compound  space group  system  method  remark  surface energy σ [J/m^2]
Sb4S3  R-3m  (11-26) surface  r2SCAN+D4  perhaps lowered by a distortion  0.41
G-phase Nb6Co16Ge7(110) slab  -  -  r²SCAN  -  2.12
Sr3Al2O6  R-3  (3-1-21) surface  r2SCAN+rVV10  may be polar  1.35
rhombohedral AgZnAl2(10-11) slab  R3m  -  r²SCAN  -  0.97
orthorhombic Pb7In16TiO40(110) slab  Fmm2  -  r²SCAN  -  1.24
tetragonal Nb3Al2(211) slab  P4/mbm  -  r²SCAN  -  2.30
kusachiite (copper bismuth oxide)  -  (112) surface  r²SCAN  -  0.60
tetragonal ZrTa2Pd9(118) slab  I4/mmm  -  r²SCAN  -  2.05
monoclinic CaYBiSe4(111) slab  P2/m  -  r²SCAN  -  0.36
SrMg17Zn18Se18S18  P3m1  (10-10) surface  r²SCAN  -  0.47
orthorhombic ZrCuSn(210) slab  Pnma  -  r²SCAN  -  1.48
tetragonal Zr2AuBe2(301) slab  P4/mbm  -  r²SCAN  -  2.19